[r2SCAN shifted to the HSE06 gap] IrSbTe in #198: RI (long-wavelength limit) = 4.05, ε∞ = 16.4, refractive index at a wavelength of 589 nm = 5.02, photon energy at which the direct absorption coefficient reaches 1 μm⁻¹ = 1.63 eV, calculated onset energy in excess of the band gap Eg = 0.37 eV, photon energy at which the direct absorption coefficient reaches 10 μm⁻¹ = 2.00 eV
[r2SCAN + SOC] K8H3Cl4F in #166: spin-orbit-induced spin splitting in the valence band = 0.00 meV, valence-band spin-splitting coefficient α = 0.00 eV Å, SOC-induced conduction-band spin splitting = 0.00 meV, k-linear conduction-band spin-splitting coefficient = 0.00 eV Å
[r²SCAN] Cu3La2Si3 in #38: imaginary part of the interband dielectric function at 3 eV = 13, imaginary part of the interband dielectric function at 5 eV = 8.3
[r²SCAN] GdCmZr2O7 in #74: effective mass of electrons along the crystallographic b axis = 0.71 m0, effective electron mass in the c direction = 0.72 m0, electron effective mass along [100] = 0.74 m0